Calculated properties

tin-doped ZrO$_2$ in the polar Pca2_1 phase, Sn on 6.25% of cation sites (film orientation (001), biaxial strain -2%, alloy model: one Zr$_{30}$Sn$_2$O$_{64}$ SQS, domain state: single, tensor axes: 1 = long axis, 3 = P direction from the fluorite reference) was studied in DFT (PBEsol) (remark: not checked against measurements), where its substrate-clamped piezoelectric constant d$_{33}$,f in the out-of-plane direction equals -2.71 pm/V. HfO$_2$:La (Pca2₁, 6.25% cation-site substitution, 1.56% of O sites vacant for charge balance) (film orientation (001), biaxial strain 0%, alloy model: one Hf$_{30}$La$_2$O$_{63}$ SQS, domain state: single, tensor axes: 1 = long axis, 3 = P direction from the fluorite reference) was studied in r2SCAN+rVV10 (remark: not checked against measurements), where its substrate-clamped piezoelectric constant d$_{33}$,f in the out-of-plane direction equals -3.92 pm/V. polar orthorhombic (Pca21) HfO2 with Y on 12.5% of the cation sites and compensating vacancies on 3.12% of the O sites ((111) film at -2% biaxial strain, one quasi-random Hf28Y4O62 cell, single domain, axis 1 the long one and 3 along the polarization as counted from fluorite) was studied in DFT (r2SCAN) (remark: not checked against measurements), where its substrate-clamped piezoelectric constant d$_{33}$,f in the out-of-plane direction equals -2.32 pm/V. Within DFT (LDA), wurtzite GaN co-doped with Ca (16.7% of cation sites) and Si (16.7% of cation sites) (single-domain (0001) epitaxial film, 0% biaxial strain, alloy modeled by one Ga$_{32}$Ca$_8$Si$_8$N$_{48}$ SQS) (remark: the same calculation in r2SCAN+rVV10 missed its lab check) is found to have a substrate-clamped piezoelectric constant d$_{33}$,f in the out-of-plane direction of 3.06 pm/V. Within DFT (r2SCAN), polar orthorhombic (Pca21) Hf0.5Zr0.5O2 with Al on 12.5% of the cation sites and Mo on 6.25% of the cation sites (stress-free, one quasi-random Hf13Zr13Al4Mo2O64 cell, single domain, axis 1 the long one and 3 along the polarization as counted from fluorite) (remark: not checked against measurements) is found to have a d33,f (clamped film, along c) of -7.67 pm/V.